PBE run on PdO2 (Pnnm) finished: crystal density = 7.09 g/cc, decomposition energy (negative if stable) = 28 meV per atom, E_coh per atom = 3.66 eV atom⁻¹ [expt.: PdO2 (rutile, P42/mnm): density = 7.44 g/cm³ (powder, pycnometric)]
r²SCAN+U run on MnBaO2 (No. 122) finished: magnetic moment per atom = 0.0 μ_B/atom
r²SCAN+rVV10 run on PdBrF (No. 4) finished: V/N = 20 Å3/atom
PBE run on InBa2O2N (No. 36), compare: mixture finished: equilibrium volume V0 (GGA-PBE) = 19.20 Å3/atom, formation energy ΔEf at the Perdew–Burke–Ernzerhof level = -1.542 eV atom⁻¹